First-principles data

At the PBE0-D3(BJ) level, gaseous SbCl2(NEtMe) shows a magnitude of the dipole moment of 3.52 D, an energy of the highest-lying occupied molecular orbital of -6.92 eV, a computed HOMO/LUMO gap, ΔE_H-L of 5.45 eV, a ZPVE of 295.8 kJ mol⁻¹, a standard entropy S° at 298 K of 436 J/(mol K) and a harmonic frequency of the mode with the highest IR intensity of 3009 cm-1. At the r²SCAN level, wurtzite GaN with 33.3% Sc on the cation sublattice ((0001) film at 0% biaxial strain, one quasi-random Ga32Sc16N48 cell, uniform polarization reversal through the layered hexagonal structure) (remark: not checked against measurements) shows an energy barrier to polarisation reversal, ΔE_b of 324.3 meV per formula unit and an energy of the switched state referenced to the as-built state, dopants staying on the same sites of 0.6 meV per formula unit. According to r2SCAN+rVV10, a top Si atom (originally bonded to 4 O) carrying 4 OCH3 (the surface has 4 H on its O atoms) on amorphous SiO2 with 1.4 free OH per nm² (1.45 nm² cell) (remark: another bridge of the slab opens too; one patch of a glass that a learned potential made; the site is in a strained three-membered ring; the surface is metastable, as it has a lower form) has a Si Bader charge of 3.32 e, a total Bader charge of the ligands of -3.27 e, a Δz(Si), outward positive of 1.33 Å and a number of bonds still linking the Si atom to the surface of 0.0. According to ωB97M(2)//PBE0-D3(BJ), the gas-phase reaction SnCl3(NC4H8) → SnCl3 + NC4H8 (NC4H8: pyrrolidino) (remark: not checked against measurements) has a bond-breaking enthalpy at 298 K of 253.7 kJ mol⁻¹. At the r2SCAN+rVV10 level, the etch step (*Si)2(*SiCl)SnCl + Cl2(g) → (*Si)(*SiCl)SnCl2 + *SiCl (Cl2 breaking the Sn-Si back bond; Sn in place of the reacting Si atom) on silicon (100) surface in the 2×1 reconstruction with one chlorine atom at each end of every dimer (1.18 nm² cell) (remark: not checked against measurements) shows an E_ads = E(surface + reactant) − E(surface) − E(reactant) of -0.22 eV and a ΔE (separated reactants → product) of -1.64 eV. According to HSE06 on r2SCAN geometries, an O atom (neighbours Ga at 1.87 Å (which has 5 O), Zn at 2.05 Å (4 O), In at 2.14 Å (6 O), Zn at 2.17 Å (5 O); 3.65 Å from the defect) at interstitial H (charge -1; as H on metal; nearest metals In at 1.9 Å, Zn at 1.9 Å, Zn at 2.5 Å, In at 3.2 Å and In at 3.3 Å) in a-InGaZnO4 (cooling rate 3 K/ps) (remark: such values missed their lab check; a learned potential made the glass; usually not the lowest form at this charge; includes a lasting rearrangement of the glass; the sign means little, as η is near 1) has a ¹⁷O quadrupole coupling C_Q (eQV_zz/h) of 3.62 MHz and a quadrupolar asymmetry of 0.95. At the transition-state theory on optB88-vdW//r2SCAN+rVV10 level, the reaction OH* + BuSH → SBu* + H2O (BuSH = butanethiol) on O-terminated TiN(111) with 1 ML O on the sites of the next N layer and H on 1/3 of the O atoms (0.93 nm² cell, gas at 10 Pa) (remark: r2SCAN+rVV10 missed its lab check on sticking probabilities) shows a common logarithm of the net per-site reaction rate in s⁻¹ at 150 °C, competition from other reactions ignored of -26.5, a common logarithm of the net per-site reaction rate in s⁻¹ at 250 °C, competition from other reactions ignored of -21.7, a common logarithm of the net per-site reaction rate in s⁻¹ at 350 °C, competition from other reactions ignored of -18.4 and a common logarithm of the net per-site reaction rate in s⁻¹ at 450 °C, competition from other reactions ignored of -16.0. At the transition-state theory on r2SCAN+rVV10 level, AsH3 adsorbed on amorphous HfO2 with 6.7 OH per nm² (1.19 nm² cell) (remark: not checked against measurements; one patch of a glass that a learned potential made) shows an Arrhenius parameter E_a of molecular desorption at 250 °C of 0.42 eV, a log10 of the pre-exponential for desorption of the adsorbed molecule without reaction, in s⁻¹, at 250 °C of 14.7, a log10 of the molecular desorption rate constant in s⁻¹ at 150 °C of 9.7, a log10 of the molecular desorption rate constant in s⁻¹ at 250 °C of 10.7, a log10 of the molecular desorption rate constant in s⁻¹ at 350 °C of 11.3 and a log10 of the molecular desorption rate constant in s⁻¹ at 450 °C of 11.8. At the r²SCAN level, 1/2[1-10](111) slip in InP (indium phosphide) (F-43m) (in the shuffle set, with 10×10²⁰ free holes per cm³) (remark: not checked against measurements) shows an unstable stacking energy, atoms relaxed laterally as well as along the fault normal of 875 mJ/m² and a fraction of the full slip at which the generalized stacking fault energy peaks, also relaxed laterally of 0.5. At the ωB97M-V//ωB97X-D3(BJ) level, the gas-phase dissociative ionization e⁻ + Al(CH2tBu)Cl2 → Al(CH2tBu)Cl + Cl⁺ + 2 e⁻ (remark: not checked against measurements) shows a thermochemical threshold at 0 K of 18.16 eV. At the r2SCAN with spin–orbit coupling + Boltzmann transport level, CaF2-type platinum dialuminide (remark: the same calculation in r2SCAN missed its lab check) shows a ρ_ph(295 K) of 7.62 μΩ·cm, a ρ_ph(373 K) of 9.93 μΩ·cm and a ρ_ph(673 K) of 18.6 μΩ·cm. At the r2SCAN ΔSCF on HSE06 geometries level, a Si atom (bonded to 2 O at 1.64 to 1.65 Å and 2 Si at 2.31 to 2.33 Å; 0.9 Å into the Si0.5Ge0.5 from the interface) in a stack of SiO2 on Si0.5Ge0.5(001) biaxially strained to the Si lattice constant (remark: atoms' shifts narrowly missed their lab check; one small model of the interface; the alloy is an ordered stand-in; the frozen core made Si's shifts 12% too large in test molecules) shows a Si 2p core-level shift with respect to the mean binding energy in the Si0.5Ge0.5 interior of 1.67 eV. According to r2SCAN molecular dynamics, the Al PKA in Al2O3 (aluminum oxide) (corundum structure, bonded to 6 O, 190-atom cell at 0 K, kicked along [0.05 0.95 -1 -0.04], 38° from pointing at a bonded neighbour, on a line that passes 0.8 Å from the O atom 4.3 Å ahead, one trajectory after a recoil of 17.2 eV) has a PKA kinetic energy at t = 36.51 fs of 0.84 eV, a PKA kinetic energy at t = 56.94 fs of 0.77 eV, a PKA kinetic energy at t = 83.19 fs of 0.22 eV, a PKA kinetic energy at t = 120.68 fs of 0.23 eV and a PKA kinetic energy at t = 180.68 fs of 0.03 eV. According to ωB97M-V//ωB97X-D3(BJ), the gas-phase dissociation MoO(acac)⁻ → Mo(acac) + O⁻ (acac: acetylacetonato) (remark: not checked against measurements; spin-contaminated; a ground state's spin is unsure) has a dissociation energy (T = 0 K) of 6.64 eV. According to RPBE//rev-vdW-DF2, the reaction cyclo[C(CH2CH3)CHCH(O)CHCHCH]* → PhEt* + O* on Mo(111) (PhEt: ethylbenzene) has an activation energy (E_a) relative to the adsorbed reactant state of 0.28 eV. At the rev-vdW-DF2 level, substitutional V at the Mo site in freestanding monolayer 2H-MoS2 under 2% biaxial tensile strain shows a stable charge state at midgap Fermi level of -1 e. According to r²SCAN, La migration by the interstitial mechanism in β-Si3N4 (P63/m) (path: the lowest for long-range travel along one line, charge +3) (remark: not checked against measurements) has a lowest eigenvalue of the saddle-point elastic dipole tensor relative to the orientation-averaged ground state (positive for lattice expansion) of -2.4 eV, a ΔP_2 (ΔP_1 ≤ ΔP_2 ≤ ΔP_3), principal values of the saddle-point elastic dipole minus the orientation-averaged ground-state dipole, positive = expansive of 0.5 eV and a largest principal value of the saddle-point elastic dipole tensor relative to the orientationally averaged ground-state dipole tensor (positive for lattice expansion) of 0.5 eV. At the ωB97X-D3(BJ) level, the reactant complex of the gas-phase reaction Al(CH3)3 + cyclo[NHSiH2NHSiH2] → Al(NHSiH2NHSiH2CH3)(CH3)2 (singlet; second reactant: a molecular model of a silazane ring of two Si; surface modeled: silicon nitride) (remark: a structure keeps a stray imaginary mode) shows a S − ΣS(free reactants) at 298 K, 1 bar of -171.3 J/(mol K). According to r²SCAN, F at a vacancy trap on the Ru sublattice of RuAl (ruthenium aluminide) (Pm-3m) (F next to 2 Al and 2 Ru) has a closest F-Al contact of 1.97 Å, a closest F-Ru contact of 2.48 Å and a F–vacancy distance (vacancy on the nearest ideal Ru site) of 0.96 Å. According to optB86b-vdW on r2SCAN geometries, platinum diffusion by exchange with a vacancy in MoSi2 (molybdenum disilicide) (I4/mmm) (on Mo's site, paired with a vacancy of Mo) (remark: not checked against measurements; an upper bound; activation energies built on it missed their lab check) has an E_m in the (001) plane of 5.83 eV, an upper bound on the barrier to 3D long-range migration, E_m of 6.67 eV and a highest saddle-point energy for solute jumps, relative to the most stable solute–vacancy pair of 4.47 eV. At the harmonic transition-state theory on optB88-vdW//rev-vdW-DF2 level, the decomposition of adsorbed CCHCHC to adsorbed CHCHC and adsorbed atomic carbon over the Si-terminated (021) surface of C49-phase TiSi2 (lattice constants a < c < b) (remark: the same calculation in rev-vdW-DF2 missed its lab check on barriers) shows a log10 of the forward rate coefficient in s⁻¹ at 200 °C of -0.6, a log10 of the forward rate coefficient in s⁻¹ at 300 °C of 1.8, a log10 of the forward rate coefficient in s⁻¹ at 400 °C of 3.5 and a common logarithm of the rate constant of the back reaction in s⁻¹ per site, at 300 °C and unit coverages of -2.9. According to ωB97M(2) with measured sublimation enthalpies and rev-vdW-DF2's formation energy of the solid, the reaction 1/2 [RhCl(PF3)2]2(g) + 2 AlI3(g) → RhAl(s) + AlClI2(g) + 2 PF3(g) + 2 I2(g) (remark: the same calculation in ωB97M-V missed its lab check) has a 298 K reaction enthalpy of 2.14 eV. At the r²SCAN level, Pca2₁ ZrO2 with 3.12% Mg on cation sites, compensated by vacancies on 1.56% of O sites ((111) film at +2% biaxial strain, one quasi-random Zr31MgO63 cell, single domain, axis 1 the long one and 3 along the polarization as counted from fluorite) (remark: not checked against measurements) shows a 33 component of the piezoelectric stress tensor e of -1.28 C m⁻², a 31 component of the piezoelectric stress tensor e of -2.70 C m⁻², a 32 component of the piezoelectric stress tensor e of -2.05 C m⁻², a 15 component of the piezoelectric stress tensor e of -0.40 C m⁻² and a 24 component of the piezoelectric stress tensor e of 0.74 C m⁻². According to ωB97M-V//ωB97X-D3(BJ), the gas-phase formation of SiH2(CH3)2 and AlH2(CH3) from SiH(CH3)3 and AlH3 via ligand exchange (remark: not checked against measurements) has a ΔH‡ (298 K, singlet path, vs. separated reactants) of 79.4 kJ mol⁻¹.